Calculated properties

We ran DFT-HSE06 on Ag_{i} in w-AlN and found that its d_min(Ag–N), q = +2 is 2.04 Å, its d_min(Ag–N), q = +1 is 2.04 Å and its d_min(Ag–N), q = -1 is 2.04 Å.